Computed values

We ran DFT-r2SCAN on CScTi2Zn [P4/mmm, No. 123] and found that its density of states at the Fermi level is 0.45 per eV per atom.

We ran DFT-r2SCAN on Sc2HfZn3 [P4/mmm] and found that its density of states at the Fermi level is 0.65 per eV per atom.

When CaPt2GaGe [P4/nmm] is calculated with DFT-r2SCAN, the density of states at the Fermi level is 0.41 per eV per atom.

We ran DFT-r2SCAN on Ge2IrLa [Immm, No. 71] and found that its density of states at the Fermi level is 0.42 per eV per atom.

When AlCsF6Rb [P3m1, No. 156] is calculated with DFT-r2SCAN, the density of states at the Fermi level is 1.15 per eV per atom.

When CInZr6 [R-3, No. 148] is calculated with DFT-r2SCAN, the density of states at the Fermi level is 0.62 per eV per atom.

When TaV4Ru5 [P4/mmm] is calculated with DFT-r2SCAN, the density of states at the Fermi level is 0.91 per eV per atom.

We ran DFT-r2SCAN on Cu3Ti4Zn2 [C2/m, No. 12] and found that its density of states at the Fermi level is 0.65 per eV per atom.

When Al2Ga5 [C2/c, No. 15] is calculated with DFT-r2SCAN, the density of states at the Fermi level is 0.35 per eV per atom.

We ran DFT-r2SCAN on MgFeRhPd [F-43m] and found that its density of states at the Fermi level is 0.64 per eV per atom.

We ran DFT-r2SCAN on Au2Cu6Rh [P6/mmm, No. 191] and found that its density of states at the Fermi level is 0.39 per eV per atom.

We ran r²SCAN+rVV10 on Ba4CuIr2Zn [P-6m2, No. 187] and found that its density of states at the Fermi level is 0.72 per eV per atom.

We ran DFT-r2SCAN on Ir2Sn2Sr3 [Pbcm, No. 57] and found that its density of states at the Fermi level is 0.38 per eV per atom.

We ran DFT-r2SCAN on ScRuPtAl [F-43m] and found that its density of states at the Fermi level is 0.081 per eV per atom.

We ran DFT-r2SCAN on Ag6CuPd2 [C2/m, No. 12] and found that its density of states at the Fermi level is 0.29 per eV per atom.

When MgSe6Y5 [C2/m, No. 12] is calculated with DFT-r2SCAN, the density of states at the Fermi level is 0.40 per eV per atom.

We ran DFT-r2SCAN on ThSi2-type uranium disilicide and found that its density of states at the Fermi level is 0.68 per eV per atom.

When BaCu3Ga [Imma, No. 74] is calculated with DFT-r2SCAN, the density of states at the Fermi level is 0.38 per eV per atom.

We ran DFT-r2SCAN on Sc2SiSe [Cmcm] and found that its density of states at the Fermi level is 0.45 per eV per atom.

We ran DFT-r2SCAN on PdPt3Th4 [Pmm2, No. 25] and found that its density of states at the Fermi level is 0.61 per eV per atom.

We ran DFT-r2SCAN on CoGa5Sc [P4/mmm, No. 123] and found that its density of states at the Fermi level is 0.29 per eV per atom.

When MgPd3Sb [P2/m, No. 10] is calculated with DFT-r2SCAN, the density of states at the Fermi level is 0.34 per eV per atom.

When Ca4ScSn3 [I4/mcm, No. 140] is calculated with DFT-r2SCAN, the density of states at the Fermi level is 0.18 per eV per atom.

We ran DFT-r2SCAN on Mg4Si4Sr3 [Immm, No. 71] and found that its density of states at the Fermi level is 0.084 per eV per atom.

When Ir3Mg2Zn6 [C2/m, No. 12] is calculated with DFT-r2SCAN, the density of states at the Fermi level is 0.37 per eV per atom.

We ran DFT-r2SCAN on HfIrRhSc [F-43m, No. 216] and found that its density of states at the Fermi level is 0.61 per eV per atom.

We ran DFT-r2SCAN on YPt8Ag3 [R3m] and found that its density of states at the Fermi level is 0.56 per eV per atom.

When Ni6P4Y [P-6m2, No. 187] is calculated with DFT-r2SCAN, the density of states at the Fermi level is 0.37 per eV per atom.

When MgNbPd2 [P4/mmm, No. 123] is calculated with DFT-r2SCAN, the density of states at the Fermi level is 0.45 per eV per atom.

When Co3Te8 [R-3] is calculated with DFT-r2SCAN, the density of states at the Fermi level is 0.18 per eV per atom.

We ran DFT-r2SCAN on AuMg3 [P-3c1, No. 165] and found that its density of states at the Fermi level is 0.28 per eV per atom.

When NbPdAu [I4mm] is calculated with DFT-r2SCAN, the density of states at the Fermi level is 0.72 per eV per atom.